Calculated properties

ordered Hf0.25Ti0.75N in Pm-3m, using the Ti3CrN4 cell parameters | PBEsol | D(E) averaged from about 0.2 eV below to about 0.2 eV above E_F: 0.358 states/eV per atom
ordered Hf0.75Zr0.25N in Cmmm, under 1.5 GPa | PBE | D(E) averaged from about 0.2 eV below to about 0.2 eV above E_F: 0.324 states/eV per atom
YSbTe4 in P-6m2 | r²SCAN | D(E) averaged from about 0.2 eV below to about 0.2 eV above E_F: 0.510 states/eV per atom
HfGa8 in I4/mmm | AM05 | D(E) averaged from about 0.2 eV below to about 0.2 eV above E_F: 0.510 states/eV per atom